Simulation summary

DFT-r2SCAN predicts that CrMnZn2 (Pm) has a largest sphere-integrated spin magnetic moment of 3.61 μB.
r2SCAN+rVV10 predicts that CsAgPS3 (C2/m) has a heat of formation of -0.72 eV per atom.
DFT-r2SCAN gives Ti4SnC2Sb (P-6m2) an optical dielectric constant (real part, 633 nm) of 0.70 and an imaginary part of the dielectric constant at a wavelength of 633 nm of 16.
r2SCAN+rVV10 gives K2NpSbSe4 (P2/m) a heat of formation of -1.30 eV per atom.
DFT-r2SCAN predicts that Zr3VRu4 (P4/mmm) has a net magnetic moment μ of 0.00 μB/atom.
DFT-r2SCAN gives CuAuO2 (C2/m) a bulk modulus B of 77 GPa.
DFT-r2SCAN gives Ba3Zn2Ga9 (Immm) an Im ε_inter at ħω = 3 eV of 14 and an Im ε_inter at ħω = 5 eV of 4.8.
DFT-HSE06 gives TlCoHfS3 (P21/m) a calculated bandgap energy of 1.33 eV.